Simulation summary

Within LAK ΔSCF on r2SCAN geometries, the metal atom (of those within 4 Å) whose 1s level changes most at an O vacancy (charge +2) in indium zinc oxide (amorphous, 2 In per 1 Zn) (remark: not checked against measurements; a learned potential made the glass; without the cell's charged background, about 0.2 eV higher per unit of positive charge; some sites include a lasting rearrangement of the glass) is found to have a core-level In 3d binding-energy shift (relative to its element's mean in the defect-free film, mean over 5 sites where that is In) of 0.33 eV, a core-level In 3d binding-energy shift (relative to its element's mean in the defect-free film, lowest of 5 sites where that is In) of 0.15 eV and a core-level In 3d binding-energy shift (relative to its element's mean in the defect-free film, highest of 5 sites where that is In) of 0.42 eV.
An In atom (neighbours O at 2.09, 2.14, 2.19, 2.22, 2.36 and 2.52 Å; nearest metal Ga at 3.25 Å) in non-crystalline InGaZnO4 formed by cooling at 3 kelvin per picosecond (pristine, quenched model 4) was studied in LAK ΔSCF on r2SCAN geometries (remark: not checked against measurements; a learned potential made the glass), where its core-level In 3d binding-energy shift (relative to its element's mean in the defect-free film) equals 0.14 eV.
Within r2SCAN ΔSCF, an In atom (with a share of the trapped electrons; neighbours O at 2.11, 2.17, 2.20 and 2.21 Å; nearest metal In at 2.86 Å; 3.76 Å from the defect) at an O vacancy holding one H (charge -1; as H on metal; the missing O was bonded to 1 In and 2 Ga; nearest metals Ga at 1.9 Å, In at 2.0 Å, Ga at 2.7 Å, Zn at 3.1 Å and Zn at 3.3 Å) in amorphous In-Ga-Zn oxide (In:Ga:Zn = 2:1:1) (remark: not checked against measurements; a learned potential made the glass; it may ionize in a larger cell; metals trap two of the electrons, and in HSE06 such forms are almost never as stable as charge +1; without the cell's charged background, about 0.2 eV higher per unit of positive charge) is found to have a core-level In 3d binding-energy shift (relative to its element's mean in the defect-free film) of -0.60 eV.
Within r2SCAN ΔSCF, an In atom (neighbours O at 2.05, 2.12, 2.18, 2.23, 2.27 and 2.35 Å; nearest metal Zn at 3.07 Å) in a-In–Ga–Zn–O with cation ratio In:Ga:Zn = 3:1:2 (pristine, quenched model 6) (remark: not checked against measurements; a learned potential made the glass) is found to have a core-level In 3d binding-energy shift (relative to its element's mean in the defect-free film) of -0.09 eV.
An In atom (neighbours O at 2.07, 2.10, 2.15, 2.15 and 2.23 Å; nearest metal Zn at 2.94 Å; 2.32 Å from the defect) at an O vacancy (charge +2; the missing O was bonded to 3 In and 1 Ga; nearest metals In at 2.3 Å, In at 2.3 Å, Ga at 2.5 Å, In at 2.6 Å and In at 3.4 Å) in a-In–Ga–Zn–O with cation ratio In:Ga:Zn = 5:1:3 was studied in LAK ΔSCF on r2SCAN geometries (remark: not checked against measurements; a learned potential made the glass; without the cell's charged background, about 0.2 eV higher per unit of positive charge), where its core-level In 3d binding-energy shift (relative to its element's mean in the defect-free film) equals 0.26 eV.
An In atom (neighbours O at 2.07, 2.10, 2.11, 2.23 and 2.36 Å; nearest metal In at 3.10 Å; 1.95 Å from the defect) at an O vacancy (charge +2; the missing O was bonded to 2 In and 1 Zn; nearest metals In at 1.9 Å, Zn at 2.0 Å, In at 2.2 Å, In at 3.0 Å and In at 3.2 Å) in amorphous In-Zn oxide (In:Zn = 5:1) was studied in HSE06 ΔSCF on r2SCAN geometries (remark: not checked against measurements; a learned potential made the glass; the structure isn't a minimum in HSE06; without the cell's charged background, about 0.2 eV higher per unit of positive charge), where its core-level In 3d binding-energy shift (relative to its element's mean in the defect-free film) equals 0.25 eV.
An In atom (with a share of the trapped electrons; neighbours O at 2.11, 2.16, 2.24, 2.25 and 2.28 Å; nearest metal In at 2.91 Å; 2.39 Å from the defect) at an O vacancy holding one H (charge -1; as H on metal; the missing O was bonded to 3 In and 1 Ga; nearest metals In at 2.0 Å, Ga at 2.1 Å, In at 2.2 Å, In at 2.4 Å and Ga at 3.2 Å) in indium gallium oxide (amorphous, 1 In per 1 Ga) was studied in HSE06 ΔSCF on r2SCAN geometries (remark: not checked against measurements; a learned potential made the glass; it may ionize in a larger cell; metals trap two of the electrons, and in HSE06 such forms are almost never as stable as charge +1; without the cell's charged background, about 0.2 eV higher per unit of positive charge), where its core-level In 3d binding-energy shift (relative to its element's mean in the defect-free film) equals -0.67 eV.
Within r2SCAN ΔSCF on HSE06 geometries, an In atom (bonded to 5 O at 2.05 to 2.20 Å; 3.5 Å from the defect's centre; 6.6 Å into the amorphous In3GaZn2O8 from the interface) at an O vacancy with added 2 H (charge +4; 5.7 Å into the amorphous In3GaZn2O8 from the interface) in a stack of amorphous In3GaZn2O8 capped with amorphous Al2O3 (remark: atoms' shifts narrowly missed their lab check; one small model of the interface; includes a wider rearrangement of the stack; the passivant doesn't stay bonded at the defect; the defect has rebonded away from its first site) is found to have a core-level In 3d binding-energy shift (relative to the mean line inside the amorphous In3GaZn2O8 without the defect) of 1.20 eV.
Within LAK ΔSCF on r2SCAN geometries, an In atom (neighbours O at 2.13, 2.19, 2.23, 2.26 and 2.32 Å; H at 1.87 Å; nearest metal In at 3.29 Å; 1.87 Å from the defect) at interstitial H (charge -1; as H on metal; nearest metals In at 1.9 Å, In at 1.9 Å, In at 2.8 Å, Zn at 3.0 Å and Zn at 3.2 Å) in a-In–Ga–Zn–O with cation ratio In:Ga:Zn = 5:1:6 (remark: not checked against measurements; a learned potential made the glass; usually not the lowest form at this charge; without the cell's charged background, about 0.2 eV higher per unit of positive charge) is found to have a core-level In 3d binding-energy shift (relative to its element's mean in the defect-free film) of 0.17 eV.
Within HSE06 ΔSCF on r2SCAN geometries, an In atom (neighbours O at 2.06, 2.12, 2.13, 2.19 and 2.24 Å; nearest metal In at 3.23 Å; 2.27 Å from the defect) at an O vacancy (charge +2; the missing O was bonded to 3 In and 1 Zn; nearest metals Zn at 2.3 Å, In at 2.3 Å, In at 2.4 Å, In at 2.7 Å and Zn at 3.1 Å) in a-In–Ga–Zn–O with cation ratio In:Ga:Zn = 10:1:1 (remark: not checked against measurements; a learned potential made the glass; without the cell's charged background, about 0.2 eV higher per unit of positive charge) is found to have a core-level In 3d binding-energy shift (relative to its element's mean in the defect-free film) of 0.54 eV.
Within LAK ΔSCF on r2SCAN geometries, an In atom (neighbours O at 2.08, 2.13, 2.15, 2.16 and 2.27 Å; nearest metal In at 3.21 Å) in a-In–Ga–Zn–O with cation ratio In:Ga:Zn = 1:2:1 (pristine, quenched model 1) (remark: not checked against measurements; a learned potential made the glass) is found to have a core-level In 3d binding-energy shift (relative to its element's mean in the defect-free film) of 0.09 eV.
An In atom (neighbours O at 2.02, 2.11, 2.19 and 2.19 Å; H at 1.91 Å; nearest metal In at 3.04 Å; 1.91 Å from the defect) at interstitial H (charge -1; as H on metal; nearest metals In at 1.9 Å, In at 1.9 Å, Ga at 2.7 Å, Zn at 3.0 Å and Zn at 3.0 Å) in amorphous In-Ga-Zn oxide (In:Ga:Zn = 3:1:1) was studied in LAK ΔSCF on r2SCAN geometries (remark: not checked against measurements; a learned potential made the glass; usually not the lowest form at this charge; includes a lasting rearrangement of the glass; without the cell's charged background, about 0.2 eV higher per unit of positive charge), where its core-level In 3d binding-energy shift (relative to its element's mean in the defect-free film) equals 0.03 eV.
Within r2SCAN ΔSCF, an In atom (neighbours O at 2.05, 2.12, 2.13, 2.15 and 2.17 Å; nearest metal Zn at 2.91 Å) in amorphous In-Zn oxide (In:Zn = 1:2) (defect-free, quenched sample 1) (remark: not checked against measurements; a learned potential made the glass) is found to have a core-level In 3d binding-energy shift (relative to its element's mean in the defect-free film) of -0.11 eV.
An In atom (neighbours O at 2.07, 2.14, 2.23, 2.25 and 2.30 Å; H at 1.77 Å; nearest metal In at 3.00 Å; 1.77 Å from the defect) at interstitial H (charge -1; as H on metal; nearest metals In at 1.8 Å, In at 2.2 Å, In at 2.5 Å, In at 3.0 Å and In at 3.1 Å) in indium gallium oxide (amorphous, 3 In per 1 Ga) was studied in r2SCAN ΔSCF (remark: not checked against measurements; a learned potential made the glass; usually not the lowest form at this charge; without the cell's charged background, about 0.2 eV higher per unit of positive charge), where its core-level In 3d binding-energy shift (relative to its element's mean in the defect-free film) equals -0.52 eV.
Within HSE06 ΔSCF on r2SCAN geometries, an In atom (with a share of the trapped electrons; neighbours O at 2.11, 2.15 and 2.20 Å; nearest metal In at 2.80 Å; 2.22 Å from the defect) at an O vacancy holding one H (charge -1; as H on metal; the missing O was bonded to 2 In and 2 Ga; nearest metals Ga at 2.0 Å, In at 2.1 Å, In at 2.2 Å, Ga at 2.2 Å and In at 3.5 Å) in a-In–Ga–Zn–O with cation ratio In:Ga:Zn = 3:2:1 (remark: not checked against measurements; a learned potential made the glass; metals trap two of the electrons, and in HSE06 such forms are almost never as stable as charge +1; without the cell's charged background, about 0.2 eV higher per unit of positive charge) is found to have a core-level In 3d binding-energy shift (relative to its element's mean in the defect-free film) of -0.47 eV.
An In atom (bonded to 4 O at 2.06 to 2.20 Å and 1 N at 2.20 Å; bonded to the added N; 3.1 Å into the amorphous In3GaZn2O8 from the interface) at N on O's site with added H (charge 0; 2.4 Å into the amorphous In3GaZn2O8 from the interface) in a stack of amorphous HfO2 on amorphous In3GaZn2O8 was studied in PBEsol ΔSCF on HSE06 geometries (remark: atoms' shifts narrowly missed their lab check; one small model of the interface; a lower structure may be missing), where its core-level In 3d binding-energy shift (relative to the same atom without the defect) equals -0.14 eV, its initial-state part of the In 3d shift (relative to the same atom without the defect) equals -0.08 eV and its final-state (screening) part of the In 3d shift (relative to the same atom without the defect) equals -0.06 eV.
Within LAK ΔSCF on r2SCAN geometries, an In atom (neighbours O at 2.14, 2.15, 2.21, 2.24, 2.28 and 2.31 Å; nearest metal Zn at 3.14 Å; 2.59 Å from the defect) at interstitial H (charge +1; as a hydroxyl; nearest metals Zn at 2.5 Å, In at 2.6 Å, In at 2.6 Å, Zn at 2.6 Å and Zn at 2.9 Å) in indium zinc oxide (amorphous, 1 In per 1 Zn) (remark: not checked against measurements; a learned potential made the glass; includes a lasting rearrangement of the glass; without the cell's charged background, about 0.2 eV higher per unit of positive charge) is found to have a core-level In 3d binding-energy shift (relative to its element's mean in the defect-free film) of 0.43 eV.
Within HSE06 ΔSCF on r2SCAN geometries, an In atom (neighbours O at 2.13, 2.13, 2.13, 2.15 and 2.21 Å; nearest metal In at 3.16 Å; 2.47 Å from the defect) at an O vacancy (charge +2; the missing O was bonded to 3 In; nearest metals In at 2.5 Å, In at 2.9 Å, In at 3.2 Å, In at 3.6 Å and In at 3.8 Å) in amorphous In2O3 (remark: not checked against measurements; a learned potential made the glass; includes a lasting rearrangement of the glass; without the cell's charged background, about 0.2 eV higher per unit of positive charge) is found to have a core-level In 3d binding-energy shift (relative to its element's mean in the defect-free film) of 0.45 eV.
Within r2SCAN ΔSCF on HSE06 geometries, an In atom (bonded to 4 O at 2.01 to 2.18 Å; 2.4 Å from the defect's centre; 1.5 Å into the amorphous InGaZnO4 from the interface) at an O vacancy with added F (charge +1; 2.6 Å into the amorphous InGaZnO4 from the interface) in a stack of amorphous InGaZnO4 capped with amorphous HfO2 (remark: atoms' shifts narrowly missed their lab check; one small model of the interface; includes a wider rearrangement of the stack) is found to have a core-level In 3d binding-energy shift (relative to the same atom without the defect) of 0.43 eV.
Within HSE06 ΔSCF on r2SCAN geometries, an In atom (with a share of the trapped electrons; neighbours O at 2.12, 2.15, 2.19, 2.36 and 2.42 Å; nearest metal Zn at 2.78 Å; 4.71 Å from the defect) at interstitial H (charge -1; as a hydroxyl; nearest metals Ga at 2.3 Å, Zn at 2.5 Å, Zn at 2.5 Å, Zn at 2.5 Å and Ga at 2.6 Å) in amorphous In-Ga-Zn oxide (In:Ga:Zn = 4:2:3) (remark: not checked against measurements; a learned potential made the glass; it may ionize in a larger cell; metals trap two of the electrons, and in HSE06 such forms are almost never as stable as charge +1; without the cell's charged background, about 0.2 eV higher per unit of positive charge) is found to have a core-level In 3d binding-energy shift (relative to its element's mean in the defect-free film) of -1.03 eV.
Within r2SCAN ΔSCF, an In atom (neighbours O at 2.05, 2.15, 2.17 and 2.30 Å; H at 1.86 Å; nearest metal Zn at 3.42 Å; 1.86 Å from the defect) at an O vacancy holding one H (charge +1; as H on metal; the missing O was bonded to 2 In and 1 Ga; nearest metals In at 2.0 Å, In at 2.2 Å, Ga at 2.9 Å, In at 3.3 Å and In at 3.9 Å) in a-In–Ga–Zn–O with cation ratio In:Ga:Zn = 4:1:1 (remark: not checked against measurements; a learned potential made the glass; includes a lasting rearrangement of the glass; without the cell's charged background, about 0.2 eV higher per unit of positive charge) is found to have a core-level In 3d binding-energy shift (relative to its element's mean in the defect-free film) of -0.06 eV.
Within HSE06 ΔSCF, the mean line of the regular In atoms inside the InP in a stack of In0.5Ga0.5As grown pseudomorphically on InP(001) (remark: one small model of the interface; the alloy is an ordered stand-in; includes this model's interface dipole) is found to have a core-level In 3d binding-energy shift (relative to the mean line inside the In0.5Ga0.5As) of 0.15 eV.
Within LAK ΔSCF on r2SCAN geometries, an In atom (neighbours O at 2.11, 2.20, 2.22, 2.22 and 2.32 Å; H at 1.94 Å; nearest metal Ga at 3.06 Å; 1.94 Å from the defect) at an O vacancy holding one H (charge +1; as H on metal; the missing O was bonded to 3 In and 1 Ga; nearest metals In at 2.1 Å, Ga at 2.1 Å, In at 2.4 Å, In at 2.6 Å and In at 3.3 Å) in indium gallium oxide (amorphous, 2 In per 1 Ga) (remark: not checked against measurements; a learned potential made the glass; without the cell's charged background, about 0.2 eV higher per unit of positive charge) is found to have a core-level In 3d binding-energy shift (relative to its element's mean in the defect-free film) of 0.46 eV.